{"formula": "CsDyCdTe3", "sg": "No. 63", "xc": "r2SCAN+rVV10", "remark": "4f moments left out", "net magnetic moment μ [Bohr magnetons per atom]": 0.00}
{"formula": "Hg2In2Te", "sg": "R-3m", "xc": "r2SCAN+rVV10", "net magnetic moment μ [Bohr magnetons per atom]": 0.00}
{"formula": "Sb2TeSe2", "sg": "No. 166", "xc": "HSE06+D3", "net magnetic moment μ [Bohr magnetons per atom]": 0.00}
{"formula": "Sc2Nb3Si3", "sg": "Cmcm", "xc": "r²SCAN", "net magnetic moment μ [Bohr magnetons per atom]": 0.00}
{"formula": "Ti2CH", "sg": "No. 166", "xc": "r²SCAN", "net magnetic moment μ [Bohr magnetons per atom]": 0.00}
{"formula": "Pr2Dy3Si4", "sg": "No. 14", "xc": "r²SCAN", "remark": "4f moments left out; the magnetic order is undecided", "net magnetic moment μ [Bohr magnetons per atom]": 0.11}
{"formula": "ScPaS4", "sg": "No. 166", "xc": "r2SCANh", "net magnetic moment μ [Bohr magnetons per atom]": 0.00}
{"formula": "NdRe2Ge2", "sg": "No. 12", "xc": "r²SCAN", "remark": "4f moments left out", "net magnetic moment μ [Bohr magnetons per atom]": 0.00}
{"formula": "HgTiS2", "sg": "No. 166", "xc": "r2SCAN+rVV10", "net magnetic moment μ [Bohr magnetons per atom]": 0.00}
{"formula": "Ti2V2C3", "sg": "C2/m", "xc": "r²SCAN", "net magnetic moment μ [Bohr magnetons per atom]": 0.00}
{"formula": "NaMnGe2O6", "sg": "C2/c", "xc": "r2SCAN+U", "net magnetic moment μ [Bohr magnetons per atom]": 0.40}
{"formula": "bismuth diselenide", "sg": "No. 12", "xc": "r2SCAN+D4", "net magnetic moment μ [Bohr magnetons per atom]": 0.00}
{"formula": "LiLa2TaO6", "sg": "P21/c", "xc": "r²SCAN", "net magnetic moment μ [Bohr magnetons per atom]": 0.00}
{"formula": "Sr5Si2Bi", "sg": "I4/mcm", "xc": "r2SCAN+rVV10", "remark": "the magnetic order is undecided", "net magnetic moment μ [Bohr magnetons per atom]": 0.12}
{"formula": "SrAg5", "sg": "P6/mmm", "xc": "r²SCAN", "net magnetic moment μ [Bohr magnetons per atom]": 0.00}
{"formula": "LaZnSbO", "sg": "No. 129", "xc": "r2SCAN+rVV10", "net magnetic moment μ [Bohr magnetons per atom]": 0.00}
{"formula": "MgZr6Sn", "sg": "No. 187", "xc": "r²SCAN", "net magnetic moment μ [Bohr magnetons per atom]": 0.00}
{"formula": "TbMn4Si2", "sg": "No. 65", "xc": "r²SCAN", "remark": "4f moments left out", "net magnetic moment μ [Bohr magnetons per atom]": 0.00}
{"formula": "cadmium diarsenide", "sg": "No. 98", "xc": "optB86b-vdW", "net magnetic moment μ [Bohr magnetons per atom]": 0.00}
{"formula": "CaBi2", "sg": "No. 63", "xc": "PBEsol", "net magnetic moment μ [Bohr magnetons per atom]": 0.00}
{"formula": "Li2Fe3F8", "sg": "No. 212", "xc": "r2SCAN+U", "net magnetic moment μ [Bohr magnetons per atom]": 0.92}
{"formula": "TmCrO4", "sg": "No. 141", "xc": "r2SCAN+U", "remark": "4f moments left out", "net magnetic moment μ [Bohr magnetons per atom]": 0.17}
{"formula": "La6Ga11NbO28", "sg": "C2", "xc": "r²SCAN", "net magnetic moment μ [Bohr magnetons per atom]": 0.00}
{"formula": "Hf4TaN4", "sg": "No. 87", "xc": "r²SCAN", "net magnetic moment μ [Bohr magnetons per atom]": 0.00}
{"formula": "Hf2CAs", "sg": "No. 194", "xc": "r²SCAN", "net magnetic moment μ [Bohr magnetons per atom]": 0.00}
{"formula": "SmBi2TiNbO9", "sg": "P21", "xc": "HSEsol", "remark": "4f moments left out", "net magnetic moment μ [Bohr magnetons per atom]": 0.00}
{"formula": "Hg4In5Te", "sg": "No. 166", "xc": "r2SCAN+rVV10", "net magnetic moment μ [Bohr magnetons per atom]": 0.00}
{"formula": "hexagonal GST147", "sg": "No. 164", "xc": "r2SCAN+rVV10", "net magnetic moment μ [Bohr magnetons per atom]": 0.00}
{"formula": "ordered In0.25Al0.75N", "sg": "No. 8", "xc": "HSE06", "net magnetic moment μ [Bohr magnetons per atom]": 0.00}
{"formula": "Cu2HgSiSe4", "sg": "No. 31", "xc": "r²SCAN", "net magnetic moment μ [Bohr magnetons per atom]": 0.00}
{"formula": "strontium hydroxide chloride", "sg": "No. 186", "xc": "HSE06+D3", "net magnetic moment μ [Bohr magnetons per atom]": 0.00}
{"formula": "CdZnGe2P4", "sg": "No. 82", "xc": "HSE06", "net magnetic moment μ [Bohr magnetons per atom]": 0.00}